Simulation summary

La4O (space group No. 221) / GGA-PBEsol / DOS within ~0.2 eV of E_F: 1.163 states/eV per atom
L12 TiPd3, biaxially strained by -1% in the (001) plane / HSE / DOS within ~0.2 eV of E_F: 0.292 states/eV per atom / average electron speed at the Fermi level: 3.222 10⁵ m/s / ΔE vs. the undeformed cell: 2.724 meV/atom / direction-averaged in-plane stress σ_ip (positive for tension): -3.065 GPa
CuSiSO2 (space group No. 26), pressure: 4 GPa / rMS-RPBEl / DOS within ~0.2 eV of E_F: 0.294 states/eV per atom / spin polarisation of the electronic states near the Fermi level: -71.15 %
Ta3Mo3Sb2 (space group No. 155), lattice parameters set to V3Mo3Sb2 values / HSE / DOS within ~0.2 eV of E_F: 0.347 states/eV per atom
β-Ta2H (space group No. 21) / LDA / DOS within ~0.2 eV of E_F: 0.503 states/eV per atom / average electron speed at the Fermi level: 5.466 10⁵ m/s
Ti4TaIr3 (space group No. 139) / GGA-PBEsol / DOS within ~0.2 eV of E_F: 0.476 states/eV per atom / VRH shear modulus G: 80.34 GPa / isotropic Young's modulus in the Voigt–Reuss–Hill (VRH) scheme: 215.5 GPa / C11: 346.7 GPa / C12: 166.2 GPa / C13: 162.4 GPa
Ti8Hg (space group No. 139) / BLYP / DOS within ~0.2 eV of E_F: 1.403 states/eV per atom
SrAl2Y (space group No. 225) / LDA / DOS within ~0.2 eV of E_F: 0.629 states/eV per atom / average electron speed at the Fermi level: 4.745 10⁵ m/s / VRH shear modulus G: 31.61 GPa / isotropic Young's modulus in the Voigt–Reuss–Hill (VRH) scheme: 78.78 GPa / C11: 68.93 GPa / C12: 43.19 GPa
NiCu4 (space group No. 87) / HSE / DOS within ~0.2 eV of E_F: 0.291 states/eV per atom
CaAuZn2Si (space group I4mm), -1.2% uniaxial strain along [100] / r²SCAN / DOS within ~0.2 eV of E_F: 0.292 states/eV per atom / ΔE vs. the undeformed cell: 1.125 meV/atom / uniaxial stress (+ tensile, − compressive): -1.506 GPa
SnMoS4 (space group Cm), +4.5% biaxial strain in the (100) plane / r2SCAN+rVV10 (remark: doubtful: this method may have relaxed the cell to another structure than the given one) / DOS within ~0.2 eV of E_F: 0.245 states/eV per atom / ΔE vs. the undeformed cell: 33.06 meV/atom / direction-averaged in-plane stress σ_ip (positive for tension): 5.029 GPa
Mo3Sn (space group No. 123) / LDA (VWN) / DOS within ~0.2 eV of E_F: 1.093 states/eV per atom / average electron speed at the Fermi level: 3.698 10⁵ m/s
HfMoGe4 (space group C2/m) / LDA (VWN) / DOS within ~0.2 eV of E_F: 0.318 states/eV per atom
CoPdGe4 (space group No. 166) / LDA / DOS within ~0.2 eV of E_F: 0.371 states/eV per atom
Pd5SnSe2 (space group I4/mmm), -3% biaxial strain in the (001) plane / rVV10 / DOS within ~0.2 eV of E_F: 0.381 states/eV per atom / ΔE vs. the undeformed cell: 15.58 meV/atom / direction-averaged in-plane stress σ_ip (positive for tension): -4.997 GPa
InBSb2 (space group No. 115) / AM05 / DOS within ~0.2 eV of E_F: 0.127 states/eV per atom
V2CGe (space group No. 194), applied [1-100]–[11-20] shear of +1.12% / GGA-PBEsol / DOS within ~0.2 eV of E_F: 0.656 states/eV per atom / ΔE vs. the undeformed cell: 0.454 meV/atom / shearing stress: 1.098 GPa
MgPd3Cu2 (space group P-3m1) / HSEsol / DOS within ~0.2 eV of E_F: 0.157 states/eV per atom
CsAgAlF6 (space group No. 5) / LDA / DOS within ~0.2 eV of E_F: 0.845 states/eV per atom
rock-salt GaTe, -3% axial strain in the [111] direction / LDA / DOS within ~0.2 eV of E_F: 0.381 states/eV per atom / average electron speed at the Fermi level: 11.81 10⁵ m/s / ΔE vs. the undeformed cell: 3.427 meV/atom / uniaxial stress (+ tensile, − compressive): -1.687 GPa
TiCuZnIn (space group No. 47) / rSCAN / DOS within ~0.2 eV of E_F: 0.765 states/eV per atom / average electron speed at the Fermi level: 3.477 10⁵ m/s
Sc2SbBi (space group P63/mmc) / HSE / DOS within ~0.2 eV of E_F: 0.143 states/eV per atom / VRH shear modulus G: 40.67 GPa / isotropic Young's modulus in the Voigt–Reuss–Hill (VRH) scheme: 101.8 GPa / C11: 109.5 GPa / C12: 42.03 GPa / C13: 49.02 GPa
AgCu (space group No. 221) / HSE / DOS within ~0.2 eV of E_F: 0.251 states/eV per atom
Ca3MgAg2 (space group No. 123) / HISS / DOS within ~0.2 eV of E_F: 0.607 states/eV per atom
Ru3Mo3Al2 (space group No. 155) / LDA / DOS within ~0.2 eV of E_F: 0.791 states/eV per atom
BaAuIn3 (space group No. 107), +2% (110) biaxial strain, out-of-plane dimension fixed / GGA-PBEsol / DOS within ~0.2 eV of E_F: 0.412 states/eV per atom / ΔE vs. the undeformed cell: 7.837 meV/atom / direction-averaged in-plane stress σ_ip (positive for tension): 2.200 GPa
Y2ZnC (space group No. 194) / BEEF-vdW / DOS within ~0.2 eV of E_F: 1.075 states/eV per atom
AlHfZn4 (space group No. 191) / rMS-RPBEl / DOS within ~0.2 eV of E_F: 0.265 states/eV per atom
MgFeF6 (space group No. 148), biaxially strained by +0.8% in the (0001) plane / r²SCAN (remark: doubtful: two programs disagree under PBEsol) / DOS within ~0.2 eV of E_F: 0.601 states/eV per atom / spin polarisation of the electronic states near the Fermi level: 100 %
Au4Ni3 (space group No. 139) / r²SCAN / DOS within ~0.2 eV of E_F: 0.740 states/eV per atom / spin polarisation of the electronic states near the Fermi level: -21.68 % / largest local magnetic moment (spin contribution): 0.749 μ_B
TaNbMo6 (space group P4/mmm) / r²SCAN / DOS within ~0.2 eV of E_F: 0.461 states/eV per atom
Sr2Cu2In (space group No. 71) / GGA-PBEsol / DOS within ~0.2 eV of E_F: 0.565 states/eV per atom / VRH shear modulus G: 20.98 GPa / isotropic Young's modulus in the Voigt–Reuss–Hill (VRH) scheme: 54.20 GPa / Poisson's ratio from the Hill-averaged bulk and shear moduli: 0.292 / v_L (polycrystal): 3.556 km s⁻¹ / v_t (polycrystal): 1.928 km s⁻¹